Computed values

r²SCAN predicts that a (112)-oriented surface of Pt5 Si1 Sn1 (space group P4/mmm, #123) (terminated by 2 Pt, with PtSnSi beneath) has an electron work function of 5.22 eV.